## NaAl2H7 (space group Imma)
r²SCAN results
net magnetic moment: 0.0 μB/atom

## rhombohedral Rb2Ba(CO3)2 (space group R-3m)
PBE0 results
net magnetic moment: 0.0 μB/atom

## K2Pb2S3 (space group R32)
r²SCAN results
net magnetic moment: 0.0 μB/atom

## MnOsO4 (space group I41md)
r2SCAN+U results
net magnetic moment: 0.0 μB/atom

## Fe3(PO4)2 (space group P21/c)
r2SCAN+U results
remark: the magnetic order is undecided
net magnetic moment: 0.3 μB/atom

## hexagonal LiBiPoI2 (space group P63mc)
optB86b-vdW results
net magnetic moment: 0.0 μB/atom

## NaTl3Te4 (space group I422)
HSE06 results
net magnetic moment: 0.0 μB/atom

## tetragonal Li2Ag3Ni2F10 (space group I4/mmm)
r2SCAN+U results
net magnetic moment: 0.0 μB/atom

## monoclinic Sc3Zr5Co4Si8 (space group Pm)
PBEsol results
net magnetic moment: 0.0 μB/atom

## ThCr2Si2-type SrCo2Si2
PBEsol results
net magnetic moment: 0.0 μB/atom

## ZnBe2N2 (space group R3m)
HSE06 results
net magnetic moment: 0.0 μB/atom

## BiScS3 (space group R3c)
r²SCAN results
net magnetic moment: 0.0 μB/atom

## tetragonal YOs2P2 (space group I4/mmm)
r²SCAN results
net magnetic moment: 0.0 μB/atom

## tetragonal KLi2CuCl4 (space group I-42m)
r2SCAN+rVV10 results
net magnetic moment: 0.0 μB/atom

## orthorhombic Tl2CdSe2 (space group Ibam)
r2SCAN+rVV10 results
net magnetic moment: 0.0 μB/atom

## BaHfN2 (space group P4/nmm)
r²SCAN results
net magnetic moment: 0.0 μB/atom